DFT results

platinum dialuminide (Fm-3m, cubic), B at a vacancy trap on the Al sublattice, B next to 3 Pt and 3 Al
functional: RPBE on rescaled r2SCAN geometries
remark: not checked against measurements; the lowest interstitial has a host atom off its site, which may take a high barrier to reach; in the undisturbed crystal it would dissolve less, bind to vacancies much more strongly and perhaps move faster
interstitial B–vacancy binding energy without zero-point correction (positive = attractive): 0.91 eV
Eb(B–vacancy) for interstitial B (positive = bound, incl. r²SCAN ZPE): 0.92 eV